Calculated properties

| formula | space group | system | theory | remark | formation energy E_f [eV] |
|---|---|---|---|---|---|
| ZrRhNiIn | F-43m | point defect V_{Rh}^×, relative to the pure elements, supercell of 32 atoms | r2SCAN+rVV10+SOC | - | 1.30 |
| ScFe5Ga7 | Imm2 | neutral Fe-on-Ga antisite (next to 5 Fe, 5 Ga and 2 Sc), 26-atom cell, from the pure elements | HSE06 | doubtful: it includes the strain energy of another functional's geometry | 0.15 |
| HfWC | P31m | point defect V_{C}^× (site 2 of 2), relative to the pure elements, supercell of 27 atoms | r2SCAN+SOC | doubtful: it includes the strain energy of another functional's geometry | 2.68 |
| BaSn2F5I | Pmma | point defect V_{F}^× (site 2 of 3), relative to the pure elements, supercell of 36 atoms | r2SCAN | - | 5.36 |
| calcium sulfate (CaSO4) | I4_1/a | point defect O_{i}^×, relative to the pure elements, supercell of 24 atoms | PBEsol | - | 2.28 |
| Ag4GaSn | C2/m | point defect B_{i}^×, relative to the pure elements, supercell of 24 atoms | optPBE-vdW | doubtful: it includes the strain energy of another functional's geometry | 2.12 |
| Pb3Cd3S5Se | P1 | neutral S-on-Pb antisite (site 2 of 3), 24-atom cell, from the pure elements | r2SCAN | - | 2.08 |
| LiMnPO5 | P-1 | point defect V_{Mn}^× (site 2 of 2), relative to the pure elements, supercell of 32 atoms | r2SCAN | doubtful | 10.69 |
| Mg2ScZn | F-43m | point defect V_{Sc}^×, relative to the pure elements, supercell of 32 atoms | LDA | doubtful | -0.09 |
| Ba2Zn3In4Sn | P-4m2 | point defect V_{In}^× (site 1 of 3), relative to the pure elements, supercell of 30 atoms | HSE06 | doubtful: it includes the strain energy of another functional's geometry | 1.30 |
| ordered BaSe0.25Te0.75 | Cmmm | point defect H_{i}^×, relative to the pure elements, supercell of 32 atoms | vdW-DF2 | doubtful: it includes the strain energy of another functional's geometry | 1.51 |
| NaZnP | P63/mmc | neutral Na vacancy, 24-atom cell, from the pure elements | PBEsol | doubtful | 1.89 |